{"formula": "reaction Ni(tmeda)(C2H5)Cl* → Ni(tmeda)(C2H4)Cl* + H* on Al-terminated NiAl(100)", "case": "tmeda: tetramethylethylenediamine", "xc": "optB88-vdW//rev-vdW-DF2", "remark": "the same calculation in rev-vdW-DF2 missed its lab check; a bond is so stretched that an adsorbate may be little more than its pieces; a pose with a barely broken bond is lower; the path may rise further; only an estimate, as no saddle converged", "activation barrier from the adsorbed reactant [eV]": 0.19}
{"formula": "clean Ir(111)", "case": "band of the Ir-C stretch of CH3 bonded to Ir (one mode per cell) at the reacting site after the step Pt(MeCp)Me3 → Pt(MeCp)Me2* + Me*, lateral cell size 1.0 nm²", "xc": "DFT (PBEsol)", "remark": "such values missed their lab check in r2SCAN+rVV10; other bonds also changed, which the equation doesn't show; the product may have lower forms", "harmonic wavenumber [cm-1]": 512}
{"formula": "bare Ta(110)", "case": "reaction F* + SiF3* → SiF4 (ligand's removal by a reducing agent's fragment; following SiF4 → SiF3* + F*; the grafted Si is bonded to three Ta of the surface), 1.23 nm² cell", "xc": "transition-state theory on r2SCAN+rVV10", "remark": "not checked against measurements; the products lie above the transition state", "log10 of the rate constant of crossing the barrier in s⁻¹ (100 °C)": -2.4, "log10 of the rate constant of crossing the barrier in s⁻¹ (200 °C)": 0.9, "log10 of the rate constant of crossing the barrier in s⁻¹ (300 °C)": 3.1, "log10 of the rate constant of crossing the barrier in s⁻¹ (400 °C)": 4.6}
{"formula": "α-cristobalite SiO₂(101) slab bearing 4.9 single silanols (≡Si-OH) per square nanometer of surface", "case": "band of the Hf-O stretch of O bonded to C and Hf (mixed with the rock of CH3 bonded to C; skeletal bend at CH bonded to two C and O; 2 modes per cell) at the reacting site after the step O-H* + Hf(OiPr)4 → O-Hf(OiPr)3* + iPrOH, lateral cell size 1.6 nm²", "xc": "rev-vdW-DF2", "remark": "such values missed their lab check in r2SCAN+rVV10; the product may have lower forms", "harmonic wavenumber (intensity-weighted mean) [cm-1]": 556}
{"formula": "BaF₂(111) facet", "case": "reaction Ba(py)* + pyridine(g) → Ba(py)2* (py = pyridine) at a top Ba atom (originally bonded to 7 F), lateral cell area of 1.48 nm²", "xc": "HSE06-D3(BJ)//r2SCAN+rVV10", "remark": "not checked against measurements; a state may be metastable", "reaction energy of the ligand's uptake [eV]": -0.55}
{"formula": "4H-SiC(0001) with 1 ML of H atop the surface Si atoms", "case": "band of the Si-H stretch of SiH bonded to three C (4 modes per cell) at the reacting site after the step Si-H* + Hf(NMe2)4 → Si-Hf(NMe2)3* + HNMe2, lateral cell size 1.0 nm²", "xc": "DFT (PBEsol)", "remark": "not checked against measurements; the product may have lower forms; rough, from few k-points", "infrared intensity (per cell, summed over both in-plane directions) [km/mol]": 31}
{"formula": "β-Ga2O3", "sg": "C2/m", "case": "Cl on O's site next to Mg on Ga's site, charge +1, spin 1/2, on the O site with 3 Ga at a mean 1.91 Å and the Ga site with 6 O at a mean 2.00 Å, about C1 symmetry, nucleus: Ga with 4 O at 1.81 to 1.92 Å, 1.92 Å from the atom with the most spin", "xc": "PBEsol on HSE06 geometries", "remark": "the isotropic part lacks core polarization", "isotropic ⁶⁹Ga hyperfine coupling a [MHz]": -60.6, "axial ⁶⁹Ga hyperfine coupling b (A∥ = a + 2b) [MHz]": 1.89}
{"formula": "gaseous Zr(MeCp)Me(OMe)", "case": "name: methoxo(methyl)(methylcyclopentadienyl)zirconium", "xc": "G0W0@ωB97X-D3(BJ)//ωB97X-D3(BJ)", "remark": "not checked against measurements", "binding energy of occupied level 7 (counted from the highest, with levels of like energy grouped) [eV]": 12.8, "binding energy of occupied level 8 (counted from the highest, with levels of like energy grouped) [eV]": 12.9, "binding energy of occupied level 9 (counted from the highest, with levels of like energy grouped) [eV]": 12.9, "binding energy of occupied level 10 (counted from the highest, with levels of like energy grouped) [eV]": 13.6, "binding energy of occupied level 11 (counted from the highest, with levels of like energy grouped) [eV]": 14.6, "binding energy of occupied level 12 (counted from the highest, with levels of like energy grouped) [eV]": 14.6}